First-principles data

hybrid DFT (HSE06) predicts that a vacant In lattice site in indium(III) arsenide (net charge -3 e) (remark: from a small supercell, whose images affect the defect strongly; a lower structure may have been missed; this charge state may not be the stable one) has an arsenic–vacancy separation for the 4 closest arsenic atoms of 2.30 Å.
r2SCAN+rVV10 predicts that the reaction F* + H2 → H* + HF on F-terminated TiN(111) (a full F monolayer on the sites of the next N layer) (in-plane cell area 0.93 nm²) (remark: not checked against measurements) has a reaction energy including product desorption, relative to the separated reactants of 1.61 eV.
DFT (r2SCAN) predicts that the 12 Ga atoms in amorphous GaZnO_x (Ga/Zn = 1/5) (quenched structure 2, no defects) (remark: not checked against measurements; a learned potential made the glass) has a site-to-site standard deviation of the initial-state gallium 1s core-level shift of 0.22 eV, a lowest Ga 1s binding energy relative to the mean over Ga atoms (initial state) of -0.43 eV and a maximum ΔEB(Ga 1s) (initial-state, relative to the atoms' mean) of 0.41 eV.
PBE0-D3(BJ) on r2SCAN+rVV10 geometries gives one NO molecule in Si30C10O55H30 supercell representing OSG (SiCOH) with 1 terminal methyl per 3 Si (at the bottleneck in one periodic cell, closest contact 2.37 Å between N of the gas and H of the glass, opening centred 1.45 Å from the nearest atom of the undisturbed structure) (remark: not checked against measurements; the glass is a bond-switching model; the search can miss sites where the gas takes an electron or reacts) an activation energy for permeation, from the gas phase to the top of the easiest path through the glass of 0.45 eV.
binary-encounter-Bethe (BEB) theory on Hartree-Fock orbitals with an ωB97M-V threshold gives gaseous La(OH)2 (name: dihydroxolanthanum) (remark: not checked against measurements; Hartree-Fock's electronic state may differ from DFT's) a total electron ionization cross section at 50 eV of 9.59 Å², a total electron ionization cross section at 70 eV of 9.81 Å², a total electron ionization cross section at 100 eV of 9.41 Å², a total electron ionization cross section at 200 eV of 7.45 Å², a total electron ionization cross section at 500 eV of 4.41 Å² and a total electron ionization cross section at 1000 eV of 2.69 Å².
ωB97M-V//ωB97X-D3(BJ) gives oxygen atom transfer between Ni(CO)3 and N2O to give NiO(CO)3 and N2 in the gas phase (remark: this method missed its lab check on transition metals' reaction enthalpies; a species has a lower, rearranged form) a heat of reaction ΔH at 298 K of -21.2 kJ mol⁻¹, a reaction Gibbs energy ΔrG at 100 °C and 1 bar of -30.8 kJ mol⁻¹, a reaction Gibbs energy ΔrG at 200 °C and 1 bar of -33.3 kJ mol⁻¹, a reaction Gibbs energy ΔrG at 300 °C and 1 bar of -35.8 kJ mol⁻¹ and a reaction Gibbs energy ΔrG at 400 °C and 1 bar of -38.5 kJ mol⁻¹.
PBEsol on HSE06 geometries predicts that a complex of a Cl-on-C substitution and a C monovacancy in 4H-silicon carbide (4H, q = +2, S = 1/2, C(k)–C(k) sites, approx. C1 symmetry) has a combined contribution of all carbon atoms to the net spin magnetisation of 0.37 electrons, a combined contribution of all chlorine atoms to the net spin magnetisation of 0.00 electrons and a combined contribution of all silicon atoms to the net spin magnetisation of 0.63 electrons.
B2GP-PLYP-D3(BJ)//ωB97X-D3(BJ) gives the gas-phase dissociative electron attachment e⁻ + norbornadiene → C7H7⁻ (SMILES C1=CC2C=C[C]1C2) + H (parent molecule: bicyclo[2.2.1]hepta-2,5-diene) (remark: not checked against measurements) a 0 K thermochemical threshold energy of 3.99 eV.
rev-vdW-DF2 gives an adlayer of NH on Ru(10-11) (0.93 nm² cell) (remark: the surface itself rearranges; a forced packing, past saturation) a mean reaction energy per adsorbate for forming the adlayer from NH3(g) and H2(g), at 16.2 nm⁻² of 0.35 eV.
PBEsol (partly with r2SCAN force constants) + T-matrix and Boltzmann transport predicts that a Zn-on-Ga substitution in gallium(III) arsenide (q = -1, defect density 1×10²⁰ cm⁻³, without phonon-carrier scattering) (remark: the same calculation in r2SCAN missed its lab check on dopants that give free carriers; the defect's scattering is probably a little low; the change in the bonds probably reaches beyond the atoms calculated) has a lattice thermal conductivity κL at 200 K of 52.5 W/(m K), a lattice thermal conductivity κL at 400 K of 24.1 W/(m K) and a lattice thermal conductivity κL at 600 K of 15.1 W/(m K).
harmonic transition-state theory on optB88-vdW//rev-vdW-DF2 predicts that the surface step AlF* + H* → Al* + HF* on the Al/Co-terminated CoAl(110) surface (remark: the same calculation in rev-vdW-DF2 missed its lab check on barriers) has a log10 of the forward rate constant in site⁻¹ s⁻¹ at 200 °C and unit coverages of -16.1, a log10 of the forward rate constant in site⁻¹ s⁻¹ at 300 °C and unit coverages of -10.9, a log10 of the forward rate constant in site⁻¹ s⁻¹ at 400 °C and unit coverages of -7.2 and a base-10 logarithm of the per-site reverse rate constant in s⁻¹ at 300 °C and unit coverages of 12.5.
RPBE gives the (411) twin boundary in WSi2 with the C11b structure (remark: not checked against measurements; the cut leaves faces that lie above the crystal's plain ones) a work of separation, W_sep of 3.18 J/m^2.
HSE06 on r2SCAN geometries gives an O atom (bonded to 2 Ga and 1 Zn at 1.82 to 2.07 Å) in low-density non-crystalline InGaZnO4 (mass density 5.24 g/cm³) (quenched structure 2, no defects) (remark: such values missed their lab check; a learned potential made the glass; the sign means little, as η is near 1) a nuclear quadrupole coupling constant C_Q of ¹⁷O of -4.87 MHz.
r2SCAN+rVV10 gives the anatase polymorph of TiO2 with 3 Ga and 3 Ta incorporated substitutionally at Ti sites for every 8 formula units (one special quasirandom structure, stress-free, space group P1) (remark: not checked against measurements) an O weight at the valence band maximum (VBM) of 0.93, a Ta weight at the valence band maximum (VBM) of 0.05, a fractional contribution of titanium to the conduction band edge of 0.68 and a fractional contribution of tantalum to the conduction band edge of 0.29.
r2SCAN+rVV10 gives the reaction Al* + 3 F* + 3 C2H6(g) → Al vacancy + Al(C2H5)3(g) + 3 HF(g) at a top Al atom (originally bonded to 3 O and 3 F) on fluorinated α-Al2O3(0001), with 15.3 F per nm² (1.37 nm² cell) (remark: this method missed its lab check on which materials etch) a ΔE_overall per atom removed of 11.12 eV.
DFT (r2SCAN) gives Si-terminated C54 TiSi2(010) with one adsorbed F atom per cell (cut with its top layer 0.72 Å above the next (Ti) layer, 163 Å² surface cell, with a the shortest axis and c the longest) (remark: not checked against measurements; the bare face reconstructs in this cell) a share of surface-reflected electrons that conserve k∥ of 0.67 and an interband reflection probability of electrons of 0.39.
r2SCAN-D4//ωB97X-D3(BJ) gives the gas-phase dissociative ionization e⁻ + Hf(NMe2)3(OiPr) → Hf(NMe2)3⁺ + OiPr + 2 e⁻ (remark: not checked against measurements) a 0 K thermochemical threshold energy of 10.39 eV.
HSE06 on r2SCAN geometries (VASP) gives substitutional Ge on the Ga sublattice at an anti-phase boundary on (110) in gallium antimonide (F-43m) (charge state +1, relative to its bulk site) (remark: not checked against measurements) an E_seg (1.0 Å from the fault midplane, coordinated by 1 Ga + 3 Sb) of -0.271 eV and an E_site at d = 3.3 Å from the fault center (next to 4 Sb) of 0.013 eV.
HSE06//r2SCAN+rVV10 gives Si(111):H, one H on each top Si atom, after substituting F for 7.8 H per nm² (1.15 nm² slab cell) (remark: r2SCAN+rVV10 missed its lab check on level shifts) a valence-band maximum (VBM) of the upper half-slab on the absolute vacuum scale of -7.07 eV and a LUMO level of the upper half of the slab relative to vacuum of -5.47 eV.
CCSD(T)//ωB97X-D3(BJ) gives the gas-phase dissociative ionization e⁻ + NiO2 → NiO + O⁺ + 2 e⁻ (remark: not checked against measurements; a ground state's spin is unsure) a 0 K thermochemical threshold energy of 16.16 eV.
rev-vdW-DF2 on r2SCAN+rVV10 geometries predicts that the reaction Si-O + H2O → Si-OH + H-O of one molecule with one Si-O bond in amorphous Si36F8O68 representing fluorosilicate glass (SiOF) with 7 at.% F (attack at the Si of one SiO4 unit, 1.62 Å bond taken as typical, leaving O shared by 2 Si with a bridging angle of 135°) (remark: not checked against measurements; the glass is a bond-switching model) has an energy of the pre-reaction complex relative to the gas-phase molecule and the bare glass of -0.39 eV.
r2SCAN-D4//ωB97X-D3(BJ) gives the gas-phase dissociative ionization e⁻ + SiFBr3 → SiFBr2 + Br⁺ + 2 e⁻ (remark: not checked against measurements) a 0 K thermochemical threshold energy of 15.65 eV.
ωB97M-V/SMD//B3LYP-D4 predicts that TS2 for cleavage of the Si–N bond of Si(NHSiH3)F2–NHSiH3 (silicon nitride cluster model) by aqueous H3PO4 (3 further explicit waters, etchant at 1 mol/L, associative path; at this point: 2 H transfers) has a Si–N(leaving group) Wiberg bond index of 0.64, a central Si atomic charge (IAO) of 1.89 e and a leaving-nitrogen IAO charge of -1.10 e.
rev-vdW-DF2//r2SCAN+rVV10 predicts that the reaction PH* → P* + H* (decomposition of an adsorbed fragment; the group's H moves to a surface Si atom that is two bonds from its site) bridging the two atoms of one dimer (Si and Si) on otherwise clean Si0.5Ge0.5(001)-2×1, strained to the lattice of Si (−2.0%) (2.36 nm² cell) (remark: not checked against measurements; one random arrangement of the alloy; the path was followed in a higher electronic state) has a reaction energy of 0.07 eV.